Simulation summary

compound	symmetry	case	functional	remark	net magnetic moment [μB per atom]	experiment
TiMn2O6	P-31m	-	MS2	not the ground state	0.7	-
Co₄Cr₃Mn₅Ge₄	P4̄3m, cubic	-	r2SCAN	-	1.9	-
Co₇Fe₂Zr₂Hf	C2, monoclinic	-	r2SCAN	-	1.1	-
MnCu₄Te₃Se	Cm, monoclinic	-	HSE06	-	0.4	-
Ni₂Pt	C2/m, monoclinic	(100) face, 11.6 Å slab	r2SCAN	-	0.7	-
ZnNiCoGe	F4̄3m, cubic	-	HSE06	-	0.4	-
Heusler GaCo₂Fe	-	(110) face, 8.0 Å slab	PBEsol	-	1.2	-
PtGdP	-	(112̄0)-oriented film, ~10 Å thick, outermost Gd replaced by Y	HSE06	-	1.4	-
Ni₅Cr	P6̄2m, hexagonal	(101̄0) face, 11.0 Å slab	HISS	-	1.3	-
CoPt	I41/amd	(001) surface, 9.4 Å film	HSE06	doubtful: the cells may be in different spin or electronic states, so their differences needn't come from the stated change	1.3	-
Pd₂NpGe₂	I4/mmm, tetragonal	(100) face, 6.2 Å slab	mBEEF	-	0.9	-
perovskite scandium chromite	-	-	r2SCAN	not the ground state	0.6	-
FeNb₂	I4/mcm, tetragonal	(100) face, 9.0 Å slab	r2SCAN	-	0.3	-
PtCo₄Fe	P6/mmm, hexagonal	(101̄0) face, 6.9 Å slab	PBEsol	-	1.7	-
SmFeO3	Pnma	-	PBEsol	doubtful: the cells may differ in a second way, such as a distortion that only some of them made, so their differences needn't come from the stated change	1.6	saturation moment per atom = 0.0082 μB (orthoferrite, in a saturating field, weak ferromagnetic moment of canted antiferromagnet)
RuPdF₆	R3̄, rhombohedral	-	optB88-vdW	-	0.2	-
CrCa₃N₃	Cmcm, orthorhombic	(001) face, 7.5 Å slab	LDA	-	0.1	-
OsKOBr₄	C2/m, monoclinic	ultrathin sheet, 2-layer	r2SCAN+D3(BJ)	doubtful	0.0	-
TlGd₂	P6₃/mmc, hexagonal	(112̄0) face, 5.4 Å slab	HISS	-	5.1	-
Ni₉Pd₃Co₂Mn	Cm, monoclinic	-	PBEsol	-	0.9	-
SrCuO6I	P312	(11-20) surface, 7.7 Å film	r2SCAN+D4	-	0.1	-
Pt₂Fe	-	(101̄0)-oriented film, thickness ≈ 13 Å	HISS	-	1.4	-
Al₂CoFe₄	R3̄m, rhombohedral	-	HISS	-	1.8	-
AlCu₄Sc₅	-	(101)-oriented film, thickness ≈ 13 Å, indexed as {510} in the underlying cubic cell, Au substituted for the outermost Cu	r2SCAN	-	0.1	-